First-principles data

[r2SCAN+rVV10] Ac2ThO4Br2 [I4/mmm]: volume = 20.2 Å³ per atom
[r2SCAN+rVV10] LiVF3 [R32]: r2SCAN (∂p/∂T)_V at 300 K = 4.37 MPa/K
[r2SCAN+rVV10] cubic ScN: formation energy per atom = -2.26 eV/atom; vs measured: formation enthalpy = -313.8 kJ/mol (298.15 K)
[DFT-PBE] Li5CdSnBi [R3m]: volume = 19.5 Å³ per atom
[DFT-HSE06] KBaHgBi [F-43m]: calculated lowest direct bandgap = 1.31 eV, density ρ = 6.46 g/cm^3
[DFT-HSE06] LaCrO3 [Pnma]: calculated lowest direct bandgap = 4.44 eV; vs measured: band gap = 3.21 eV (powder)
[r2SCAN+rVV10] Ca3SbP [Pm-3m]: density ρ = 2.95 g/cm^3, formation energy ΔEcp relative to the most competing phases = 123 meV/atom, cohesive energy = 3.76 eV/atom
[DFT-HSE06] Lu3InO6 [C2/m]: calculated energy band gap = 4.52 eV